DFT results

crystal  system  functional  remark  result
the product complex of the gas-phase ligand exchange Ni(acac)2 + AlI3 → Ni(acac)I + Al(acac)I2  triplet; acac: acetylacetonate  ωB97M-V//ωB97X-D3(BJ)  not checked against measurements; a ground state's spin is unsure  relative enthalpy at 298 K (vs. separated reactants) -219.3 kJ/mol
amorphous AlOF model  ligand transfer F* + SiCl3(CH3) → Cl* + SiFCl2(CH3), which hands Cl to a top Al atom (originally bonded to 4 F and 2 O), 1.39 nm² cell  r2SCAN+rVV10  one site of one small amorphous model; the starting site has a lower form  new chlorine–aluminum bond length in the product 2.60 Å